Computed values

Nb6MnRh intermetallic [Pm-3], Ir_Rh center, site fraction 1/4 by r²SCAN => lattice constant a 5.109 Å, mean distance from the doped site to its 12 nearest neighbours 2.860 Å, change in volume per atom 0.020 %
NdGa6 intermetallic [P4/nbm] by HSE06 => density of states within about 0.4 eV of the Fermi level 0.170 states/eV per atom, spin polarisation near the Fermi level 2.46 %, largest spin moment on one atom 3.044 μB
MnAu4Ag intermetallic [P4/mmm], (110) surface, 9.5 Å thick film by HSEsol (remark: not the ground state) => work function 4.81 eV
IrCoCu2Al6 intermetallic [P3m1], Pt_Ir center, site fraction 1/4 by SevenNet-l3i5 (machine-learned potential) => substitution energy -0.20 eV
Ga3Al4P2As5 [R3m], Se_As center (site 1 of 5), site fraction 1/15 by r²SCAN => substitution energy 0.78 eV
Y2GaSi2 (yttrium gallium silicide) [Immm] by HSE06 (remark: doubtful: it includes the strain energy of another functional's geometry) => energy of formation -0.79 eV per atom
delta-Ni2Al3 [P-3m1] by TPSS => density of states within about 0.4 eV of the Fermi level 0.286 states/eV per atom
AgAsS [Pnma], (001) surface, 11.8 Å film by PBEsol => calculated band gap 0.00 eV